First-principles data

ωB97M-V without VV10//ωB97X-D3(BJ) gives gaseous AlCl(NMe2) (name: chloro(dimethylamido)aluminium) (remark: not checked against measurements) a mean static electronic polarizability of 12.3 Å³.

ωB97M-V without VV10//ωB97X-D3(BJ) predicts that gaseous NiCl2(cod) (name: dichloro(1,5-cyclooctadiene)nickel) (remark: not checked against measurements) has a mean static electronic polarizability of 21.4 Å³.

ωB97M-V without VV10//ωB97X-D3(BJ) predicts that gaseous SeHF (name: fluorohydridoselenium) (remark: not checked against measurements) has a mean static electronic polarizability of 4.44 Å³.

ωB97M-V without VV10//ωB97X-D3(BJ) gives gaseous GeBr2I (name: dibromoiodogermyl radical) (remark: not checked against measurements) a mean static electronic polarizability of 17.3 Å³.

ωB97M-V without VV10//ωB97X-D3(BJ) predicts that gaseous Si(NMe2)2(NEtMe) (name: bis(dimethylamido)(ethylmethylamido)silicon) (remark: not checked against measurements) has a mean static electronic polarizability of 22.0 Å³.

ωB97M-V without VV10//ωB97X-D3(BJ) predicts that gaseous GaMe2(nBu) (name: butyldimethylgallium) (remark: not checked against measurements) has a mean static electronic polarizability of 15.5 Å³.

ωB97M-V without VV10//ωB97X-D3(BJ) gives gaseous CBr2I2 (name: dibromodiiodomethane) (remark: not checked against measurements) a mean static electronic polarizability of 18.2 Å³.

ωB97M-V without VV10//ωB97X-D3(BJ) gives gaseous AsHBr (name: bromohydridoarsenic) (remark: not checked against measurements) a mean static electronic polarizability of 8.19 Å³.

ωB97M-V without VV10//ωB97X-D3(BJ) gives gaseous HfCp(NH2) (name: amido(cyclopentadienyl)hafnium) (remark: not checked against measurements; spin-contaminated) a mean static electronic polarizability of 18.3 Å³.

ωB97M-V without VV10//ωB97X-D3(BJ) predicts that gaseous FeO(OH) (name: hydroxooxoiron) (remark: not checked against measurements; a ground state's spin is unsure) has a mean static electronic polarizability of 5.84 Å³.

ωB97M-V without VV10//ωB97X-D3(BJ) gives gaseous SiBr3I (name: tribromoiodosilane) (remark: not checked against measurements) a mean static electronic polarizability of 18.1 Å³.

ωB97M-V without VV10//ωB97X-D3(BJ) gives gaseous GaCpMe2 (name: (cyclopentadienyl)dimethylgallium) (remark: not checked against measurements) a mean static electronic polarizability of 16.5 Å³.

ωB97M-V without VV10//ωB97X-D3(BJ) gives gaseous TeS2 (name: tellurium disulfide) (remark: not checked against measurements) a mean static electronic polarizability of 13.3 Å³.

ωB97M-V without VV10//ωB97X-D3(BJ) predicts that gaseous TaEtCl3 (name: trichloro(ethyl)tantalum) (remark: not checked against measurements) has a mean static electronic polarizability of 16.5 Å³.

ωB97M-V without VV10//ωB97X-D3(BJ) gives gaseous B(CH2SiMe3)Cl2 (name: dichloro(trimethylsilylmethyl)borane) (remark: not checked against measurements) a mean static electronic polarizability of 17.3 Å³.

ωB97M-V without VV10//ωB97X-D3(BJ) predicts that gaseous PMe2(NHtBu) (name: (tert-butylamino)dimethylphosphine) (remark: not checked against measurements) has a mean static electronic polarizability of 16.8 Å³.

ωB97M-V without VV10//ωB97X-D3(BJ) predicts that gaseous HfI3 (name: hafnium triiodide) (remark: not checked against measurements) has a mean static electronic polarizability of 21.9 Å³.

ωB97M-V without VV10//ωB97X-D3(BJ) gives gaseous Si(O)H(OH) (name: hydrido(hydroxo)oxosilicon) (remark: not checked against measurements) a mean static electronic polarizability of 4.79 Å³.

ωB97M-V without VV10//ωB97X-D3(BJ) predicts that gaseous WF5(OEt) (name: ethoxopentafluorotungsten) (remark: not checked against measurements) has a mean static electronic polarizability of 11.6 Å³.

ωB97M-V without VV10//ωB97X-D3(BJ) predicts that gaseous InBr3(OMe2) (name: tribromo(dimethyl ether)indium) (remark: not checked against measurements) has a mean static electronic polarizability of 19.6 Å³.

ωB97M-V without VV10//ωB97X-D3(BJ) gives gaseous Ta(CH2Ph)Cl4 (name: (benzyl)tetrachlorotantalum) (remark: not checked against measurements) a mean static electronic polarizability of 27.0 Å³.

ωB97M-V without VV10//ωB97X-D3(BJ) predicts that gaseous MoO2ClBr (name: bromochlorodioxomolybdenum) (remark: not checked against measurements) has a mean static electronic polarizability of 11.8 Å³.

ωB97M-V without VV10//ωB97X-D3(BJ) predicts that gaseous Ti(MeCp)F3 (name: trifluoro(methylcyclopentadienyl)titanium) (remark: not checked against measurements) has a mean static electronic polarizability of 14.3 Å³.

ωB97M-V without VV10//ωB97X-D3(BJ) predicts that gaseous SeBr(NH2) (name: amidobromoselenium) (remark: not checked against measurements) has a mean static electronic polarizability of 9.32 Å³.